Computed values

## a free-standing (-111) film of 6 cation layers cut from monoclinic (P21/c) HfO2, with 2 H2O taken up on each face, doped with 1 Si for Hf per 44 Å² cell, dopants in the outermost cation layer
LDA on r2SCAN+rVV10 geometries results
remark: not checked against measurements; includes a lasting rearrangement of the host
dissolution energy of SiO2 (α-cristobalite) with formation of monoclinic HfO2: 0.409 eV per Si

## unsupported 6-cation-layer ZrO2 (001) slab cleaved from the monoclinic P21/c phase, 2×1, bare, 1 Si for Zr per cell (54 Å²), dopants in the cation layer just beneath the outermost one
PBEsol on r2SCAN+rVV10 geometries results
remark: not checked against measurements
dissolution energy of SiO2 (α-cristobalite) with formation of monoclinic ZrO2: 0.811 eV per Si
doping-induced shift of the dopant-side vacuum level relative to the far-side vacuum level: -0.24 eV